Calculated properties

r2SCAN gives CaYGe3 (#59) a magnetic moment per atom of 0.00 μB/atom.
r2SCAN+rVV10 gives Li5Ta24Se49 (#156) a formation energy from the elements of -0.96 eV atom⁻¹.
r2SCAN+rVV10 gives Mg2ZnO3 (C2/c) an incompressibility of 178 GPa.
HSE06 predicts that Cu2CdSiTeSe3 (#8) has a computed min. direct gap of 1.38 eV and a computed band gap in the presence of spin-orbit coupling of 1.26 eV.
r2SCAN+rVV10 predicts that HgTiTeO6 (#149) has a shear elastic modulus of 33 GPa and a modulus of elasticity in tension of 91 GPa.
r2SCAN+rVV10 gives Zn2Al4Cr3Te12 (C2/m) (remark: the magnetic order is undecided) a magnetic moment per atom of 0.48 μB/atom.
r2SCAN+D4 gives Al4HfS8 (#10) a magnetic moment per atom of 0.00 μB/atom.
HSE06 gives layered perovskite Rb2MgF4 a computed band-gap energy of 8.74 eV.